crystal & space group & system & method & remark & result \\
\hline
monoclinic zirconium(IV) oxide & - & Tc incorporated on the Zr sublattice ($\mathrm{Tc_{Zr}}$), charge -3, spin 1, about C1 symmetry, nucleus: Zr with 7 O at 2.05 to 2.29 Å, 3.19 Å from the atom with the most spin & r²SCAN on HSE06 geometries & not checked against measurements; this charge is never the stable one; the ground state is unsure & C$_{Q}$(⁹¹Zr) -26.3 MHz \\
ordered Hf$_{0.5}$Zr$_{0.5}$O$_{2}$ & Pc, #7 & S incorporated on the O sublattice ($\mathrm{S_{O}}$), polar orthorhombic phase, Hf and Zr in alternate (001) planes, charge +3, spin 1/2, on the O site with 2 Hf and 1 Zr at a mean 2.11 Å, about C1 symmetry, nucleus: Zr with 7 O at 1.97 to 2.37 Å, 4.38 Å from the atom with the most spin & DD-PBE0 on HSE06 geometries & this charge is never the stable one & C$_{Q}$(⁹¹Zr) 21.4 MHz; integrated spin magnetization in the atom's Voronoi volume 0.010 electrons \\